## HF-induced splitting of In(NH2)2(NH3)-NHIn(NH2)2(NH3) (InN model cluster) at its In–N bond with H3O⁺ as co-reactant under aqueous conditions, 1 M pre-complexed etchant, +3 explicit H2O, new metal-ligand bond forms first
ωB97M-V/C-PCM//B3LYP-D4 results
remark: this method missed its lab check; includes the metal's uptake of water; the metal may hold too few waters; forms with a further bridge, which can be much lower, were left out
Gibbs free energy of association of the separated reactants into the reactant complex at 25 °C: -410.4 kJ/mol
free energy of the In–F bond-forming transition state TS1 relative to the isolated reactants at 25 °C: -372.3 kJ/mol
relative Gibbs energy ΔG of the intermediate (bond uncleaved, incoming non-water group bound to the metal, 25 °C, separated reactants as zero): -428.8 kJ/mol
ΔG of TS2 vs. separated reactants (In–N cleavage, 25 °C): -345.7 kJ/mol
Gibbs energy ΔG of the post-reactive complex relative to the reactants at infinite separation (25 °C): -419.5 kJ/mol

## SiO2 on strain-free, (001)-oriented Si0.5Ge0.5, O atom (bonded to 2 Si at 1.61 to 1.63 Å with an angle of 136°; 3.3 Å from the defect's centre; 1.4 Å into the amorphous SiO2 from the interface) at a Ge dangling bond (backed by two Si and one Ge) (charge 0; spin moment 1 μB; 0.9 Å into the Si0.5Ge0.5 from the interface) in a stack
HSE06 ΔSCF results
remark: atoms' shifts narrowly missed their lab check; one small model of the interface; the alloy is an ordered stand-in; the mean of any spin-split line
O 1s BE shift (reference: mean peak position inside the amorphous SiO2, defect absent): -0.67 eV

## zinc-blende GaAs [F-43m], As on Ga's site next to Be on Ga's site, charge 0, Cs symmetry, local vibrational mode: the 3rd highest of 3
HSE06 at r²SCAN's lattice results
harmonic vibrational frequency (64-site supercell, single k-point): 478 cm⁻¹

## C (carbon) [#227], Al_C-Sn_C pair, charge 0, spin 1/2, about Cs symmetry, nucleus: C with 4 C at 1.50 to 1.55 Å, 4.33 Å from the atom with the most spin, mean of 2 alike
HSE06 results
smallest-magnitude principal value of the ¹³C hyperfine tensor: 15.5 MHz
principal ¹³C hyperfine coupling constant of intermediate magnitude: 15.7 MHz
principal ¹³C hyperfine coupling constant of largest magnitude: 20.7 MHz
core spin-polarisation contribution to the ¹³C Fermi contact term: -1.04 MHz

## Ru(chd)(CO)3 adsorbed on Ru(0001) precovered with 3.8 CO per nm², 1.59 nm² cell, chd: 1,3-cyclohexadiene
rev-vdW-DF2 results
remark: this method missed its lab check on clean surfaces
adsorption energy ΔE_ads (exothermic negative): -3.77 eV
weakening of adsorption relative to the clean surface (positive if weaker): -0.04 eV

## gaseous Sb(OH)3, name: trihydroxoantimony
G0W0@ωB97X-D3(BJ)//ωB97X-D3(BJ) results
remark: not checked against measurements
negative of the energy of occupied level 2 relative to vacuum, counted from the highest, degenerate levels grouped: 11.5 eV
negative of the energy of occupied level 3 relative to vacuum, counted from the highest, degenerate levels grouped: 11.9 eV
negative of the energy of occupied level 4 relative to vacuum, counted from the highest, degenerate levels grouped: 12.3 eV
negative of the energy of occupied level 5 relative to vacuum, counted from the highest, degenerate levels grouped: 13.0 eV
negative of the energy of occupied level 6 relative to vacuum, counted from the highest, degenerate levels grouped: 13.5 eV
negative of the energy of occupied level 7 relative to vacuum, counted from the highest, degenerate levels grouped: 14.4 eV

## the first transition state in the aqueous cleavage of the Si-N bond of Si(OH)2F-NHSiH3 (a cluster model of silicon nitride) by HF2⁻ with NH4⁺, 3 further explicit waters, etchant at 1 mol/L, its parts already together, associative path; at this point: Si-F forms
ωB97M-V/SMD//B3LYP-D4 results
Wiberg index of the scissile Si–N bond to the leaving group: 0.79
IAO atomic charge at the Si centre: 1.92 e
IAO partial charge of the leaving nitrogen atom: -1.20 e
Wiberg index of the developing Si···F bond: 0.18

## monoclinic As2Se3 [P21/c], interstitial Ni
G0W0 from r²SCAN + r²SCAN+rVV10 relaxation energies results
remark: a lower state may be missing; less sure for a partly filled d or f shell; a charge may not be stable; not converged with the cell's size; not checked against measurements
(+/0) thermodynamic transition level above the valence band edge: 0.84 eV

## baddeleyite-type hafnium(IV) oxide, Lu_Hf-V_O pair, O sublattice position coordinated by 3 Hf atoms, mean separation 2.08 Å, total spin magnetization 0 μB (charge state -1), 1 μB (charge state -2)
r²SCAN results
remark: the pair isn't bound at some charges; one charge would lose its carrier to a band; such barriers missed their lab check, and real ones can be far lower
Eb,n (classical, CC diagram, q = -1 before capture): 0.25 eV

## SiO2 (amorphous, surface OH: 4.1 nm⁻²), band of the wag of CH2 bonded to C and N (2 modes per cell) at the reacting site after the step O-H* + SiMe3(NC4H8) → O-SiMe2(NC4H8)* + CH4, cell area 1.5 nm²
r²SCAN+rVV10 results
remark: not checked against measurements; one small patch, and a learned potential made the glass; the product may have lower forms
IR intensity per cell with the field normal to the surface: 0.1 km/mol

## V_O + H near the interface of a-HfO2 on a-SiO2, in the amorphous HfO2, 2.7 Å away from interface 1
r²SCAN results
remark: one site in one model; a metastable level in HSE06; the glass itself may hold the carrier; includes a wider rearrangement of the stack; the same calculation in HSE06 missed its lab check
Et − Ev (0/-1), a-HfO2: 3.57 eV

## (001)-oriented anatase TiO2 after surface hydroxylation (4.7 × 10¹⁴ terminal OH groups/cm²), C atom (bonded to N and 2 C; C-N 1.35 Å, C-C 1.40 to 1.41 Å) of intact adsorbed benzotriazole, surface coverage 0.78 nm⁻²
PBEsol ΔSCF on r²SCAN+rVV10 geometries results
remark: its lab check passed, but had no case like this; the real surface's full reconstruction is left out
EB(C 1s) (adsorbate-free surface E_vac = 0, calibrated to one experimental line): 291.73 eV

## clean α-Al2O3(0001) slab, I atom (bonded to Ti, and to Al of the surface; I-Ti 3.14 Å, I-surface Al 2.61 Å; one of 2 alike) of intact adsorbed TiI4, surface coverage 0.73 nm⁻²
HSE06 ΔSCF on r²SCAN+rVV10 geometries results
remark: its lab check passed, but had no case like this; partly dissociated, with a bond stretched by over 18%; at best metastable, as a reacted form is lower
EB(I 3d5/2) (adsorbate-free surface E_vac = 0, calibrated to one experimental line): 624.51 eV

## an O vacancy with added N near the interface of amorphous Al2O3 on amorphous InGaZnO4, 0.4 Å into the amorphous Al2O3 from interface 2
HSE06 results
remark: one site in one model; includes a wider rearrangement of the stack; an unsure charge correction; this method missed its lab check
Et − Ev (+5/+4), a-InGaZnO4: 1.21 eV

## RuCl4 + CH3CH(CH3)OH → Ru(CH3CH(CH3)O)Cl3 + HCl (protonolysis, gas phase)
ωB97M-V//ωB97X-D3(BJ) results
remark: this method missed its lab check on transition metals' reaction enthalpies; a ground state's spin is unsure
ΔH of reaction at 298 K: 6.6 kJ/mol
Gibbs free energy of reaction at 100 °C and 1 bar: 16.0 kJ/mol
Gibbs free energy of reaction at 200 °C and 1 bar: 18.7 kJ/mol
Gibbs free energy of reaction at 300 °C and 1 bar: 21.2 kJ/mol
Gibbs free energy of reaction at 400 °C and 1 bar: 23.6 kJ/mol

## BH2 adsorbed on Rh(211) with an Cl precoverage of 5.6 nm⁻², surface cell area 1.07 nm²
r²SCAN+rVV10//rev-vdW-DF2 results
remark: the same calculation in rev-vdW-DF2 missed its lab check on clean surfaces; the slab's lower magnetic state isn't used
formation energy with BH3(g) and H2(g) as reference states: -2.32 eV
weakening of adsorption relative to the clean surface (positive if weaker): 0.53 eV